amorphous In-Ga-Zn oxide (In:Ga:Zn = 2:1:2), O atom (bonded to 2 In, 1 Ga and 1 Zn at 2.00 to 2.18 Å), defect-free, quenched sample 4 | r2SCAN with semicore states (remark: such values missed their lab check; a learned potential made the glass) | C_Q (e²qQ/h) of ¹⁷O: 2.79 MHz
perovskite SrTiO3 with 3 Ba for Sr in 4 formula units, lowest arrangement found, (111) film at -2% biaxial strain, space group Pm, pseudocubic axes a ≤ b ≤ c | PBEsol on r2SCAN+rVV10 geometries (remark: this method missed its lab check; for one orientation of the dopants) | aa component of the electronic dielectric tensor: 6.27 | electronic dielectric constant ε∞ along b: 6.24 | ε^∞_cc: 6.24
amorphous phase of In-Ga-Zn-O with 4:1:1 cation stoichiometry, In atom (bonded to 5 O at 2.04 to 2.24 Å), defect-free, quenched sample 3 | r2SCAN with semicore states (remark: such values missed their lab check, which had only other elements; a learned potential made the glass) | ¹¹⁵In NQCC (C_Q): 252 MHz
amorphous Si2N2O surface terminated with 1.7 NH2, 3.4 OH and 3.4 NH groups per nm², reaction Ru(tmm)(CO)3 → RuC7H6O3* (in which the surface's Si-N bond parts; Ru(tmm)(CO)3 = tricarbonyl(trimethylenemethane)ruthenium), 1.18 nm² cell, gas at 10 Pa | transition-state theory on HSE06-D3(BJ)//r2SCAN+rVV10 (remark: r2SCAN+rVV10 missed its lab check on sticking probabilities; its edge-sharing tetrahedra may be unusually reactive; one patch of a glass that a learned potential made; the slab has a lower form; with estimated vibrations) | lg(r_net / s⁻¹) per site, competing pathways excluded, T = 150 °C: -18.5 | lg(r_net / s⁻¹) per site, competing pathways excluded, T = 250 °C: -15.1 | lg(r_net / s⁻¹) per site, competing pathways excluded, T = 350 °C: -12.8 | lg(r_net / s⁻¹) per site, competing pathways excluded, T = 450 °C: -11.1
an adatom of Al on free-standing monolayer 2H-WSe2 | r2SCAN+rVV10 (remark: not checked against measurements) | uncharged-defect formation energy (μ_Al from bulk fcc Al): 2.72 eV
α-quartz SiO2 [P3221], Nb on Si's site, in its lowest form at each charge | DFT-HSE06 (remark: the supercell may bias an open shell's anisotropy; not checked against measurements) | lowest eigenvalue of the elastic dipole tensor in charge state 0 (positive for lattice expansion): 1.0 eV | second-largest principal component of the elastic dipole tensor for charge state 0 (positive if the defect expands the lattice): 2.3 eV | largest principal value of the elastic dipole tensor in charge state 0 (positive for lattice expansion): 7.7 eV
unsupported 5-cation-layer HfO2 (111) slab cleaved from the centrosymmetric orthorhombic Pbcn phase, indexed on a 4.9 × 5.7 × 5.2 Å cell, with 1 HF taken up on each face per 48 Å² cell | one-shot HSE06 on r2SCAN+rVV10 orbitals and geometries (remark: not checked against measurements) | γ_surf (mean of both faces, relative to the crystal and free HF at 0 K): 0.55 J m-2 | E_form from bulk monoclinic P21/c and free molecular HF at 0 K: 230.2 meV per cation | ΔE_bulk of the parent phase relative to the m-phase (P21/c): 65.4 meV per cation | mean HF uptake energy per molecule, relative to the adsorbate-free film (negative if downhill): -2.421 eV
gaseous VH3, name: vanadium trihydride | ωB97X-D3(BJ) | center-to-ligand V-H separation: 1.673 Å | angle H-V-H: 120 deg
RhCp(CO)2 adsorbed on Rh(111) precovered with 5.1 O per nm², 1.57 nm² cell | r2SCAN+rVV10//rev-vdW-DF2 (remark: the same calculation in rev-vdW-DF2 missed its lab check on clean surfaces; the slab's lower magnetic state isn't used) | adsorption energy E_ads (negative = bound): -3.22 eV
gaseous InMe2(SMe), name: (methanethiolato)dimethylindium | binary-encounter-Bethe (BEB) theory on Hartree-Fock orbitals with an ωB97M-V threshold (remark: not checked against measurements) | total cross section for ionization by electron impact at 10 eV: 0.432 Å² | total cross section for ionization by electron impact at 12 eV: 1.50 Å² | total cross section for ionization by electron impact at 15 eV: 3.26 Å² | total cross section for ionization by electron impact at 20 eV: 7.15 Å² | total cross section for ionization by electron impact at 30 eV: 12.2 Å² | total cross section for ionization by electron impact at 50 eV: 16.2 Å²
reaction CH2CH* → CH2C* + H* on Ru/Si-terminated CsCl-type RuSi(110) | harmonic transition-state theory on r2SCAN+rVV10//rev-vdW-DF2 (remark: the same calculation in rev-vdW-DF2 missed its lab check on barriers) | log10 of the forward rate constant in s⁻¹ at 200 °C: 10.8 | log10 of the forward rate constant in s⁻¹ at 300 °C: 11.2 | log10 of the forward rate constant in s⁻¹ at 400 °C: 11.5 | log10 of the reverse rate coefficient in s⁻¹ per surface site at 300 °C, for unit coverages of the reacting species: 10.9
amorphous In2O3 (a-In2O3), O atom (bonded to 4 In; 2.58 Å from the defect) at interstitial H (charge -1; as H on metal; nearest metals In at 1.8 Å, In at 2.3 Å, In at 2.5 Å, In at 2.5 Å and In at 3.2 Å) | HSE06 on r2SCAN geometries (remark: such values missed their lab check; a learned potential made the glass; usually not the lowest form at this charge) | C_Q (e²qQ/h) of ¹⁷O: -2.82 MHz